First-principles data

compound  space group  system  functional  ionization energy [eV]
ordered CdSe0.5Te0.5(11-20)  R3m, No. 160  thickness t = 6.7 Å  HSE06@PBE  5.87
HfTiS4  P2/m  sheet, 2 layers  LDA  6.22
CdSe3Zn2(10-10)  P6_3mc, No. 186  thickness t = 3.5 Å  PBEsol  5.57
ordered In0.5Al0.5Sb(11-20)  R3m, No. 160  thickness t = 6.8 Å  PBE  4.77